First-principles data

vacant oxygen site to which H and F have been added near the boundary between an amorphous SiO₂ film and the underlying amorphous InGaZnO₄ (model #2), depth in a-InGaZnO₄ = 2.3 Å, relative to interface 1 by HISS (remark: one site in one model; the defect moves or rebonds away from this site; an unsure charge correction; a lower structure may be missing; not checked against measurements) => binding energy (positive if bound) relative to a free H atom and a free F atom (charge +2 before and after) 6.18 eV, binding energy (positive if bound) relative to a free H atom and a free F atom (Fermi level at the VBM of amorphous InGaZnO4) 6.18 eV, binding energy (positive if bound) relative to a free H atom and a free F atom (Fermi level at mid-gap of amorphous InGaZnO4) 6.18 eV, binding energy (positive if bound) relative to a free H atom and a free F atom (Fermi level at the CBM of amorphous InGaZnO4) 6.18 eV